Simulation summary

According to r2SCAN, monoclinic Co5Ga (#12) has a stiffness matrix element C44 of 141 GPa, a stiffness matrix element C55 of 68.0 GPa, a stiffness matrix element C66 of 136 GPa, a stiffness matrix element C15 of 49.6 GPa, a stiffness matrix element C25 of 2.4 GPa and a stiffness matrix element C35 of -54.4 GPa.